r2SCAN predicts that Ag2InGaS4 (I-4) has a high-frequency dielectric constant of 6.40, a phonon contribution to the static permittivity of 2.98, a real part of the refractive index of 2.53, a birefringence Δn of 0.031, a below-bandgap Fresnel reflectance of 0.188 and an electronic polarizability of 28.3 Å³ per formula unit.

r2SCAN gives Mg2ScNbO6 (R3, No. 146) a high-frequency dielectric constant of 4.20, a phonon contribution to the static permittivity of 15.3, a real part of the refractive index of 2.05, a birefringence Δn of 0.042, a below-bandgap Fresnel reflectance of 0.118 and an electronic polarizability of 13.5 Å³ per formula unit.

r2SCAN predicts that SrCaO2 (R-3m, No. 166) has a high-frequency dielectric constant of 3.54, a phonon contribution to the static permittivity of 12.3, a real part of the refractive index of 1.88, a birefringence Δn of 0.000, a below-bandgap Fresnel reflectance of 0.094 and an electronic polarizability of 6.75 Å³ per formula unit.

r2SCAN predicts that tetragonal Zn2TiO4 has a high-frequency dielectric constant of 4.86, a phonon contribution to the static permittivity of 17.6, a real part of the refractive index of 2.21, a birefringence Δn of 0.009, a below-bandgap Fresnel reflectance of 0.141 and an electronic polarizability of 10.1 Å³ per formula unit. When Zn2TiO4 (Fd-3m) is measured, the refractive index is 2.17 (at 589 nm).

r2SCAN+U predicts that LiInMo3O8 (P3m1) has a high-frequency dielectric constant of 6.25, a phonon contribution to the static permittivity of 7.19, a real part of the refractive index of 2.50, a birefringence Δn of 0.619, a below-bandgap Fresnel reflectance of 0.184 and an electronic polarizability of 21.8 Å³ per formula unit.

HSE06 predicts that scheelite-type KReO4 has a high-frequency dielectric constant of 2.59, a real part of the refractive index of 1.61, a birefringence Δn of 0.037, a below-bandgap Fresnel reflectance of 0.055 and an electronic polarizability of 8.40 Å³ per formula unit. Experimentally, it has a refractive index of 1.643 (tetragonal, at 589 nm).

r2SCAN and r2SCAN+rVV10 gives vacancy-ordered double perovskite Cs2TeCl6 (Fm-3m, No. 225) a high-frequency dielectric constant of 3.30, a phonon contribution to the static permittivity of 3.13, a real part of the refractive index of 1.82, a birefringence Δn of 0.000, a below-bandgap Fresnel reflectance of 0.084 and an electronic polarizability of 28.9 Å³ per formula unit.

HSE06 gives Bi10O12(SeO4)3 (C2, No. 5) a high-frequency dielectric constant of 4.50, a real part of the refractive index of 2.12, a birefringence Δn of 0.102, a below-bandgap Fresnel reflectance of 0.129 and an electronic polarizability of 73.7 Å³ per formula unit.

r2SCAN predicts that Na3Ir(NO2)6 (R-3m) has a high-frequency dielectric constant of 2.84, a phonon contribution to the static permittivity of 2.26, a real part of the refractive index of 1.68, a birefringence Δn of 0.121, a below-bandgap Fresnel reflectance of 0.065 and an electronic polarizability of 24.3 Å³ per formula unit.

r2SCAN predicts that NaSr3BiO6 (R-3c, No. 167) has a high-frequency dielectric constant of 3.69, a phonon contribution to the static permittivity of 9.58, a real part of the refractive index of 1.92, a birefringence Δn of 0.037, a below-bandgap Fresnel reflectance of 0.099 and an electronic polarizability of 19.0 Å³ per formula unit.

HSE06 predicts that La4Si2O7S3 (I41/amd, No. 141) has a high-frequency dielectric constant of 4.53, a real part of the refractive index of 2.13, a birefringence Δn of 0.016, a below-bandgap Fresnel reflectance of 0.130 and an electronic polarizability of 34.4 Å³ per formula unit.

r2SCAN and r2SCAN+rVV10 gives C6H8AgIN2 (P-1, No. 2) a high-frequency dielectric constant of 3.30, a phonon contribution to the static permittivity of 0.91, a real part of the refractive index of 1.82, a birefringence Δn of 0.179, a below-bandgap Fresnel reflectance of 0.084 and an electronic polarizability of 21.4 Å³ per formula unit.